Simulation summary

| Crystal | Symmetry | Case | Method | Remark | Result |
|---|---|---|---|---|---|
| FeHfGe | P4/nmm, #129 | (001) surface plane, 12.4 Å thick film | N12 | doubtful: it includes the strain energy of another functional's geometry | surface energy 1.28 J/m² |
| Ti2WNi | P4/mmm | neutral W vacancy, 32-atom cell, from the pure elements | DFT (PBEsol) | - | formation energy 2.02 eV |
| CoZrSi | P4/nmm, #129 | (100) surface plane, 16.7 Å thick film | v2-sregTM | - | density of states within about 0.2 eV of the Fermi level 0.736 states/eV per atom |
| AuTlThSe$_3$ | Cmcm, #63 | - | TM | - | median energy of the optical transitions 3.991 eV |
| In$_2$RaP$_2$ | P6$_3$/mmc, #194 | neutral $\mathrm{In_{i}}$, calculated in a cell of 30 atoms | HSEsol | - | calculated gap between filled and empty levels 0.000 eV |
| GaIn$_4$Te$_4$Se | Imm2, #44 | (100) surface plane, 6.4 Å thick film | DFT (PBEsol) | - | mean distance to the nearest neighbour 2.881 Å; distance between the film's outermost nuclei 4.395 Å; shortest distance between two atoms 2.513 Å |
| Al$_6$InSb$_7$ | R3m, #160 | neutral $\mathrm{v_{Sb}}$ (site 1 of 7), calculated in a cell of 42 atoms | DFT-LDA | doubtful | net spin moment of the cell 0.313 μB; largest spin moment on one atom 0.080 μB |
| BiTi$_2$Sc$_2$Sb | I4mm, #107 | - | AM05 | - | density of states within about 0.4 eV of the Fermi level 1.138 states/eV per atom |
| Pt4Sn3GeSe4 | P1 | - | PET-OMat-S (machine-learned potential) | - | shear modulus (Hill average) 49.97 GPa; Young's modulus (Hill average) 129.4 GPa; highest zone-centre vibration of the computed cell 205.4 cm⁻¹; energy of mixing from PtSnSe and PtGeSe in the Pca21 structure 13.36 meV/atom; Poisson's ratio (Hill average) 0.295; longitudinal speed of sound in a polycrystal 4.123 km/s |
| SnCs$_2$Cl$_2$I$_2$ | I4/mmm, #139 | (100) surface plane, 8.3 Å thick film | HSE06 hybrid DFT | - | electron affinity 2.55 eV |
| Rb$_2$PoBr$_6$ | Fm-3m, #225 | (111) surface plane, 6.2 Å thick film | TASK | - | calculated smallest direct gap 3.938 eV |
| Bi$_4$Pd$_8$Ag$_3$Y | I4/mmm, #139 | - | r2SCAN meta-GGA | - | density of states within about 0.4 eV of the Fermi level 0.421 states/eV per atom; energy of mixing from YPd2Bi and AgPd2Bi in the P4/mmm structure 0.301 meV/atom |